* La₂NRu₂Sc₆Sn₄Sr₂ (P4/mmm, tetragonal): r2SCAN density 5.57 g/cc, cohesive energy per atom 4.80 eV atom⁻¹, total density of states (TDOS) at EF 0.313 per eV per atom
* MgAl2SbAsSe4 (P3m1): HSE06 computed energy band gap 2.00 eV
* FeB (Pnma): PBEsol, with faces that a learned potential relaxed and DFT didn't energy of formation of a 5 nm nanocrystal based on surface slabs optimised with an ML potential instead of DFT -0.266 eV atom⁻¹
* VFeB6 (Pmmn): r2SCAN computed energy band gap 0.00 eV
* AsHf₃N₄TeZr (P3m1, trigonal): r2SCAN total magnetic moment per atom 0.00 μB per atom
* ordered Sn₀.₂₅Ge₀.₅Si₀.₂₅ (I4̄2d, tetragonal), start: r²SCAN: GW (G₀W₀@r2SCAN) computed energy band gap 1.02 eV
* Hf₅N₉Y₆ (R3m, rhombohedral): r2SCAN density 8.88 g/cc, signed distance to the hull of all other phases (positive above) 35 meV atom⁻¹, cohesive energy per atom 6.74 eV atom⁻¹, total density of states (TDOS) at EF 0.26 per eV per atom
* AcInO₃ (Pnma, orthorhombic): r2SCAN density 8.79 g/cc, signed distance to the hull of all other phases (positive above) -63 meV atom⁻¹, cohesive energy per atom 5.68 eV atom⁻¹
* Ge₂Sr₃(201) (P4/mbm, tetragonal): r2SCAN surface energy 0.63 J/m^2
* B₃Hf₂NaSn (P3̄m1, trigonal): r2SCAN density 8.43 g/cc, signed distance to the hull of all other phases (positive above) 76 meV atom⁻¹, cohesive energy per atom 5.82 eV atom⁻¹, total density of states (TDOS) at EF 0.17 per eV per atom
* CaCdF₆Pb (P3m1, trigonal), lanthanum dopant on a calcium site: r2SCAN+rVV10, against HSE06's band edges EC − ED 0.55 eV, trap depth of the deepest defect level, relative to the nearest band edge 0.55 eV
* ordered Sn₀.₇₅Ge₀.₂₅S₂ (P4̄, tetragonal): r2SCAN+rVV10 density 3.62 g/cc, signed distance to the hull of all other phases (positive above) 81 meV atom⁻¹, cohesive energy per atom 3.67 eV atom⁻¹
* ordered Hf₀.₅Zr₀.₅Au(001) (P4mm, tetragonal), slab: large: learned potential, on a structure that it relaxed and DFT didn't machine-learning force field (MLFF) adsorption energy ΔE_ads of H at a geometry relaxed only with the MLFF 0.00 eV, MLIP adsorption energy of OH at the MLIP-relaxed geometry, without DFT relaxation -0.60 eV, E_ads(H) − E_ads(OH) (ML potential energies and geometry, not DFT-relaxed) 0.60 eV
* IrO₁₆Sc₃V₄ (C2/m, monoclinic): r2SCAN+U heat of formation -2.71 eV atom⁻¹
* Ni5Ta3O12 (R3c), neutral O vacancy, O-rich: r2SCAN defect formation energy 3.78 eV
* AuBa₃O₄ (Cmmm, orthorhombic), neutral oxygen vacancy: r2SCAN+rVV10 vacancy-induced change in total magnetic moment 0.00 Bohr magnetons
* CrMg₁₁S₁₆Zn₄ (I4/mmm, tetragonal): r2SCAN atomic volume 17.2 Å^3/atom
* MoWZr(013) (Imma, orthorhombic): PBEsol surface energy 2.98 J/m^2
* ordered Hg₀.₅Zn₀.₅O (R3̄m, rhombohedral): r2SCAN atomic volume 13.4 Å^3/atom
* ordered LiIn₀.₅Al₀.₅Te₀.₅Se₁.₅ (Pc, monoclinic): HSE06 computed Eg^dir 2.87 eV
* Ag₄₇InS₂₄ (Amm2, orthorhombic): r2SCANh heat of formation -0.15 eV atom⁻¹
* CsS₇W₃ (C2, monoclinic): r2SCAN+rVV10 total magnetic moment per atom 0.00 μB per atom
* Hf₃N₄Rb (P6₃mc, hexagonal): r2SCAN (remark: the magnetic order is undecided) maximum on-site magnetic moment 0.07 Bohr magnetons, μ0M 0.05 T, absolute value of the spin polarization at EF 20 %
* Co₈Cu₃Li₄Sb₄Sc₃Sn₆Zr₇(010) (Cm, monoclinic), spin polarization neglected: r2SCAN workfunction 3.58 eV
* Ca4Mg3Ag2Cd3As8 (P3m1): r2SCAN total magnetic moment per atom 0.00 μB per atom
* Ag₂As₂CuNa₃ (C2/m, monoclinic): r2SCAN total magnetic moment per atom 0.00 μB per atom
* Ca₂₄O₃₁SSn₄ (P4mm, tetragonal): r2SCANh total magnetic moment per atom 0.00 μB per atom
* Ca₂HgO₄(111) (C2/m, monoclinic): r2SCAN ionization potential 4.81 eV
* vanadium monosulfide (P6₃/mmc, hexagonal), start: r²SCAN: DFT (r2SCAN) Eg (r2SCAN starting point of G0W0) 1.23 eV
* monazite-type bismuth arsenate: r2SCAN+rVV10 computed energy band gap 3.96 eV
* PdAl4F15 (C2/c): HSE06 computed Eg^dir 2.65 eV
* Ti4Au4C3 (P-3m1): r2SCAN total magnetic moment per atom 0.00 μB per atom